First-principles data

Crystal	Symmetry	Functional	Remark	Result
K2Li2ZrSe4	C222	DFT (r2SCAN)	-	highest vibration at Γ, without the longitudinal shift 453 cm⁻¹; frequency of the strongest Raman line 220 cm⁻¹; scattering efficiency of the strongest Raman line above 50 cm⁻¹ 443.0 10⁻⁹ per cm and steradian; scattering efficiency of all the Raman lines above 50 cm⁻¹, longitudinal ones aside 1139.6 10⁻⁹ per cm and steradian; share of the strongest Raman line in the area of all above 50 cm⁻¹, longitudinal ones aside 39 %
BiGeSbO₆	P312	DFT (r2SCAN)	-	density 7.23 g/cm³; energy above competing phases 4 meV/atom; cohesive energy 4.47 eV/atom
ThOsBN	P4/nmm	PBEsol, Reuss's bound at 300 K	-	Reuss bulk modulus at 300 K by PBEsol 236 GPa
Na₂CaSnTe₄	I4̄2m	r2SCAN+rVV10	without LO-TO splitting	top optical phonon 194 cm⁻¹